1. MoCl$_{5}$ on mono-F-terminated Si(100)-(2×1), both dimer atoms carrying one F each, coverage 0.85 per nm², intact: r²SCAN+rVV10 (remark: at best metastable, as a reacted form is lower in r2SCAN+rVV10) shortest Mo(adsorbate)-F(surface) bond length 2.38 Å, largest adsorption-induced change in Mo-Cl bond length 0.110 Å
2. baddeleyite-type hafnium oxide, nitrogen substituting for oxygen adjacent to sulfur substituting for oxygen, charge 0, spin 1/2, on the O site with 4 Hf at a mean 2.20 Å and the O site with 3 Hf at a mean 2.08 Å, about C1 symmetry, nucleus: Hf with 6 O at 2.04 to 2.25 Å and 1 N at 2.33 Å, 2.33 Å from the atom with the most spin: r²SCAN on HSE06 geometries (remark: this charge is never the stable one) spin-up minus spin-down electron count in the atom's Voronoi cell 0.038 electrons
3. amorphous Si2N2O with 1.7 NH2, 3.4 OH and 3.4 NH per nm², etch step (*O)Si(OH)3 + H2O(g) + H2O(g) → *OH + H2O(g) + Si(OH)4(g) (H2O breaking the last Si-O back bond, with a second H2O as the proton's relay; once the site has reacted with 2 H2O), at the Si that starts bonded to O at 1.62, O at 1.63, O at 1.63 and O at 1.68 Å, whose 1.68 Å bond breaks, 1.18 nm² cell: HSE06-D3(BJ)//r²SCAN+rVV10 (remark: r2SCAN+rVV10 missed its lab check on barriers; a higher saddle may lie on the way; its edge-sharing tetrahedra may be unusually reactive; one patch of a glass that a learned potential made; one site of one small amorphous model; the saddle covers only a later part of the step; the surface is metastable, as it has a lower form) E(TS) − E(adsorbed reactants) 1.60 eV, E$_{TS}$ (relative to separated reactants) 0.17 eV
4. amorphous In-Ga-Zn oxide (In:Ga:Zn = 3:2:1), In atom (bonded to 5 O; 3.42 Å from the defect) at interstitial H (charge -1; as a hydroxyl; nearest metals Ga at 2.6 Å, In at 2.7 Å, In at 2.8 Å, In at 3.0 Å and In at 3.4 Å): r²SCAN (remark: not checked against measurements; a learned potential made the glass; it may ionize in a larger cell; metals trap two of the electrons, and in HSE06 such forms are almost never as stable as charge +1; without the cell's charged background, about 0.2 eV higher per unit of positive charge; with the core hole its sign may differ) ΔE$_{B}$(In 1s, initial state) with respect to the pristine-film In average 0.02 eV, initial-state contribution to the In 1s binding energy shift, referenced to the same atom with no defect present 0.03 eV